DFT results

cubic barium zirconium oxide, +1.5% biaxial strain in the (001) plane by PBE => energy relative to the unstrained cell 6.285 meV/atom, mean in-plane stress, positive in tension 4.508 GPa
monoclinic InN6Sc5 (space group C2/m, No. 12), +1% biaxial strain in the (100) plane by PBEsol => energy relative to the unstrained cell 3.024 meV/atom, mean in-plane stress, positive in tension 4.430 GPa
monoclinic ordered Sc0.5In0.5N (space group C2/m, No. 12), -0.5% biaxial strain in the (001) plane by PBEsol => energy relative to the unstrained cell 0.773 meV/atom, mean in-plane stress, positive in tension -1.898 GPa
monoclinic Ge2Sb2Te5 (GST225) (space group Cm, No. 8), +1% biaxial strain in the (001) plane by rev-vdW-DF2 (remark: doubtful) => energy relative to the unstrained cell 1.716 meV/atom
cubic ordered Al0.25Ga0.75P (space group P-43m, No. 215), +3% biaxial strain in the (001) plane by PBEsol => energy relative to the unstrained cell 14.33 meV/atom, mean in-plane stress, positive in tension 3.737 GPa
rhombohedral tetraaluminium tricarbide, -3% biaxial strain in the (0001) plane by PBE => energy relative to the unstrained cell 29.88 meV/atom, mean in-plane stress, positive in tension -14.51 GPa
monoclinic As2In4NP (space group Cm, No. 8), +2.4% biaxial strain in the (001) plane by PET-OMAD-S (machine-learned potential) => energy relative to the unstrained cell 8.315 meV/atom, mean in-plane stress, positive in tension 2.289 GPa
rhombohedral CoOPtSe (space group R3m, No. 160), +3% uniaxial strain along [11-20] by CHGNet 0.3.0 (machine-learned potential) => energy relative to the unstrained cell 1.058 meV/atom, uniaxial stress, positive in tension 0.688 GPa
trigonal C2Na2Pd (space group P-3m1, No. 164), +2.4% biaxial strain in the (0001) plane, other dimensions held by PBEsol => energy relative to the unstrained cell 3.907 meV/atom, mean in-plane stress, positive in tension 1.444 GPa
tetragonal ordered Hf0.75Zr0.25O2 (space group P-42m, No. 111), -1.5% biaxial strain in the (001) plane by r2SCAN (remark: doubtful) => energy relative to the unstrained cell 9.627 meV/atom
monoclinic ordered Ge0.5Si2.5N4 (space group Pm, No. 6), -0.8% uniaxial strain along [100] by CHGNet 0.3.0 (machine-learned potential) => energy relative to the unstrained cell 0.446 meV/atom, uniaxial stress, positive in tension -1.594 GPa
monoclinic GeSi5 (space group C2/m, No. 12), -4.5% uniaxial strain along [010] by LDA => energy relative to the unstrained cell 22.44 meV/atom, uniaxial stress, positive in tension -7.814 GPa
GeSiC2 (space group P3m1), +2% biaxial strain in the (0001) plane, other dimensions held by PET-OMat-S+D3(BJ) (machine-learned potential) => energy relative to the unstrained cell 14.05 meV/atom, mean in-plane stress, positive in tension 9.638 GPa
rhombohedral perovskite lanthanum aluminium oxide, +1% biaxial strain in the (0001) plane by PBEsol => energy relative to the unstrained cell 2.659 meV/atom, mean in-plane stress, positive in tension 4.238 GPa
hexagonal Ba2Cu2PSb (space group P-6m2, No. 187), +3% biaxial strain in the (0001) plane by PET-OMAD-S (machine-learned potential) => energy relative to the unstrained cell 14.46 meV/atom, mean in-plane stress, positive in tension 3.061 GPa
tetragonal Ba2O6SnTi (space group P4/mmm, No. 123), +1.5% biaxial strain in the (001) plane, other dimensions held by PET-OMat-S (machine-learned potential) => energy relative to the unstrained cell 6.536 meV/atom, mean in-plane stress, positive in tension 4.822 GPa